tungsten(VI) oxide in Pbcm, No. 57, element: Li
functional: HSE06 hybrid DFT
average binding energy E_b of Li inserted into the lattice voids: 2.11 eV
average Li insertion potential vs. Li metal: 2.11 V
relative volume change on filling with lithium: -1.7 %
energy above competing phases after full Li insertion: 8 meV per atom
calculated E_g after Li filling: 0.00 eV